First-principles data

crystal, symmetry, case, theory, remark, substitution energy E_sub [eV]
Ga5Al2As4Sb3, Cm, "S substituting for As (site 4 of 4), 1 in 12", DFT-HSE06, doubtful, 0.54
CdZn2Te3, C2221, "B dopant on a Zn site (site 2 of 2), substituted fraction x = 1/8", SevenNet-0 (machine-learned potential), -, 2.34
magnesium chromite (MgCr2O4), I4_1/amd, "Pt-on-Cr substitution (Pt_Cr), 1 in 8", revTPSS, doubtful: it includes the strain energy of another functional's geometry, 5.67
W3TaS8, Imm2, "P-on-S substitution (P_S) (site 4 of 4), 1 in 16", PET-OMat-S (machine-learned potential), doubtful: it includes the strain energy of another functional's geometry, 1.83
fergusonite yttrium orthoniobate, -, "vanadium-on-Nb substitution, 1 in 4", AM05, doubtful: it includes the strain energy of another functional's geometry, 0.96
germanium(IV) sulfide (GeS2), P4_2/nmc, "W-on-Ge substitution (W_Ge), 1 in 8", r2SCAN+D3(BJ), -, 0.55
Al2BaGe2, I4/mmm, "Si-on-Ge substitution (Si_Ge), 1 in 10", SevenNet-0 (machine-learned potential), doubtful: it relaxed to a cell whose proportions differ from the given one's by over 8%, 0.19
Ga7NAs6, I-4m2, "Al-on-Ga substitution (Al_Ga) (site 2 of 4), 1 in 14", DFT-HSE06, doubtful: it includes the strain energy of another functional's geometry, -0.31
PdZrSi, Pnma, "Ta-on-Zr substitution (Ta_Zr), 1 in 8", PET-OMat-S+D3(BJ) (machine-learned potential), -, 1.12
CaB2H8, P4_2/m, "Mg-on-Ca substitution (Mg_Ca), 1 in 4", DFT-r2SCAN, -, 2.13
Ag2ZnGeTe4, I-4, "Si substituting for Ge, 1 in 4", DFT-HSE06, -, -0.09
Zn2Mg2CsAs3, P-4m2, "K-on-Cs substitution (K_Cs), 1 in 4", DFT-PBEsol, -, 0.29
Mo2W2STe7, P3m1, "Cr-on-W substitution (Cr_W) (next to 6 Te), 1 in 6", MACE-MPA-0 (machine-learned potential), doubtful: it includes the strain energy of another functional's geometry, 0.44
dimagnesium silicate (Mg2SiO4), Fd-3m, "Zn-on-Si substitution (Zn_Si), 1 in 8", DFT-PBEsol, -, 8.60
In8P5Sb3, P1, "Se-on-Sb substitution (Se_Sb) (site 1 of 3), 1 in 6", DFT (LDA), doubtful: it includes the strain energy of another functional's geometry, -0.50
PtSrH4, Immm, "Au-on-Pt substitution (Au_Pt), 1 in 6", PET-OMat-S (machine-learned potential), -, 1.38
ZnTi2N MAX phase, -, "Pb-on-Ti substitution (Pb_Ti), 1 in 16", PET-OMAD-S (machine-learned potential), -, 3.52
Pt2Sn3S10, C2/m, "As-on-S substitution (As_S) (site 1 of 5), 1 in 30", DFT (LDA), doubtful: it includes the strain energy of another functional's geometry, 2.07
Cu3PS4, Pmn21, "Al substituting for P, 1 in 4", rMS-RPBEl, doubtful: it includes the strain energy of another functional's geometry, -1.68
AgCu8, I4/mmm, "In substituting for Ag, 1 in 5", PET-OMAD-S (machine-learned potential), -, -0.07
AuAg3Se2, I4_132, "Sb-on-Se substitution (Sb_Se), 1 in 8", DFT-HSE06, doubtful: it includes the strain energy of another functional's geometry, 1.17
Ti2In5, P4/mbm, "Ta substituting for Ti, 1 in 8", AM05, doubtful: it includes the strain energy of another functional's geometry, 0.77
Al3Rh2Ru, P4/mmm, "In-on-Al substitution (In_Al) (8-fold site), 1 in 12", r2SCAN+rVV10+SOC, -, 1.82
wurtzite-stannite copper zinc silicon selenide, -, "In-on-Si substitution (In_Si), 1 in 4", SevenNet-l3i5 (machine-learned potential), -, -0.04
Ta4Hf3C7, P-1, "Sc-on-Hf substitution (Sc_Hf) (site 2 of 2), 1 in 6", DFT-r2SCAN, doubtful, 0.08
L10 PdMn, -, "Pb-on-Mn substitution (Pb_Mn), 1 in 16", DFT-r2SCAN, -, 0.84
Zn3Ag9La, P-1, "Mg-on-Ag substitution (Mg_Ag) (10-fold site), 1 in 18", N12, doubtful: it includes the strain energy of another functional's geometry, -0.17
Sr2V2O7, C2/m, "Nb substituting for V, 1 in 6", DFT-PBEsol, doubtful: two programs disagree under PBEsol, -0.42
Cu3NiPt, C2, "Pd-on-Ni substitution (Pd_Ni), 1 in 7", DFT-r2SCAN, -, -0.42
Ga2NP, R3m, "Si-on-Ga substitution (Si_Ga) (next to 4 N), 1 in 16", SevenNet-l3i5 (machine-learned potential), -, -0.64
A15 V3Ge, Pm-3n, "Mg substituting for Ge, 1 in 8", BLYP, doubtful: it includes the strain energy of another functional's geometry, 2.25
PdCoSi, P4/nmm, "Al-on-Si substitution (Al_Si), 1 in 8", DFT-r2SCAN, -, 0.37